First-principles data

- AlGaPAs (Pmc2_1, no. 26): B3LYP (remark: doubtful: it includes the strain energy of another functional's geometry) energy of mixing from Al2PAs and Ga2PAs in the Pmc21 structure 2.381 meV/atom